Simulation summary

Calculations on a (111)-oriented surface of Sc₆Mg₂N (#225) with DFT-r2SCAN yield a surface energy per unit area of 1.28 J/m2.